First-principles data

At the DFT-r2SCAN level, a pair of substitutional aluminum (replacing rhodium) and interstitial nitrogen atoms in rhodium metal [Fm-3m, No. 225] (2.08 Å pair in a 108-site cell, 4 host atoms common to both first shells, N–Rh coordination number 5) shows a nearest N–Rh separation of 1.97 Å.